Calculated properties

Crystal & Case & Functional & Remark & Highest occupied level of the slab's upper half (relative to vacuum) [eV] & Lowest unoccupied level of the slab's upper half (relative to vacuum) [eV] \\
\hline
initially clean amorphous HfO2 after adsorption of 7.5 HBr/nm² & 1.20 nm² cell & r²SCAN+rVV10 & a rebuilt layer, which a real surface needn't reach; one patch of a glass that a learned potential made & -7.57 & -3.73 \\
rearranged model of amorphous InGaZnO4 with OH termination in which chlorine replaces 5.2 OH groups per square nanometer & 1.16 nm² cell & HSE06//r²SCAN+rVV10 & a rebuilt layer, which a real surface needn't reach; one patch of a glass that a learned potential made & -8.23 & -4.91 \\
a rearranged form of fluorinated β-Ga2O3(010), with terminal F and bridging F, after adsorbing 1.5 HF per nm² & 1.37 nm² cell & r²SCAN+rVV10 & a rebuilt layer, which a real surface needn't reach & -9.22 & -5.86 \\
AlN(0001) surface precovered with 3/4 ML NH2 and 1/4 ML NH3 atop Al, with 4.0 HF per nm² then adsorbed & 1.00 nm² cell & r²SCAN+rVV10 & the polar slab has an unscreened field & -5.26 & -1.06 \\
initially bare a-Al2O3 after replacement of 7.2 O/nm² with Cl (2 Cl per O replaced) & 1.11 nm² cell & HSE06//r²SCAN+rVV10 & a rebuilt layer, which a real surface needn't reach; one patch of a glass that a learned potential made & -8.98 & -3.52 \\
fluorinated rutile-type TiO2(110) (restructured, F in on-top and bridging positions) after a surface uptake of 7.0 HF nm⁻² & 1.15 nm² cell & r²SCAN+rVV10 & a rebuilt layer, which a real surface needn't reach; sensitive to the slab's thickness & -8.84 & -5.62 \\
Si(110), with one H on each top Si atom, after replacing 2.4 H per nm² by F & 1.25 nm² cell & r²SCAN+rVV10 & this method missed its lab check on level shifts & -5.23 & -4.01 \\
rearranged form of α-cristobalite SiO2(101) with NH2, after replacing 1.2 NH2 per nm² by Cl & 1.63 nm² cell & r²SCAN+rVV10 & the surface is metastable, as it has a lower form & -6.15 & -0.81 \\
SnO2(110) (rutile, fluorinated, 4.7 terminal + 4.7 bridging F per nm²) after 1:2 replacement of O by F at 2.3 O sites per nm² & 1.29 nm² cell & HSE06//r²SCAN+rVV10 & a rebuilt layer, which a real surface needn't reach; sensitive to the slab's thickness & -10.91 & -8.02 \\
β-Si3N4(0001) with 6.0 NH2 and 6.0 NH per nm², after Cl-for-NH2 exchange at 2.0 per nm² & 1.50 nm² cell & HSE06//r²SCAN+rVV10 & - & -5.76 & -0.72 \\
fluorinated ZrO2(-111) (monoclinic, rearranged, with F) following O → 2 F substitution at 4.5 sites/nm² & 1.33 nm² cell & HSE06//r²SCAN+rVV10 & a rebuilt layer, which a real surface needn't reach & -9.80 & -3.67 \\
1.8 HF per nm² adsorbed on hydroxylated wurtzite ZnO(0001) with 5.6 bridging OH per nm² & 1.08 nm² cell & HSE06//r²SCAN+rVV10 & a rebuilt layer, which a real surface needn't reach; the polar slab has an unscreened field & -6.27 & -3.33 \\